{"formula": "monoclinic Rb5Sb2As2", "sg": "C2/m, #12", "xc": "G₀W₀@r²SCAN", "G0W0 quasiparticle lifetime of electrons 2 eV above the Fermi level [fs]": 3.12, "mean free path for inelastic scattering of 2 eV electrons at the G0W0 level [nm]": 1.0, "mean free path for inelastic scattering of 5 eV electrons at the G0W0 level [nm]": 0.5, "inelastic lifetime τ of 2 eV holes in the G0W0 approximation [fs]": 1.2, "hole IMFP at 2 eV (G0W0) [nm]": 0.2}
{"formula": "cubic ScTe", "sg": "Fm-3m, #225", "xc": "G₀W₀@r²SCAN", "G0W0 quasiparticle lifetime of electrons 2 eV above the Fermi level [fs]": 1.27, "mean free path for inelastic scattering of 2 eV electrons at the G0W0 level [nm]": 0.6, "mean free path for inelastic scattering of 5 eV electrons at the G0W0 level [nm]": 0.7}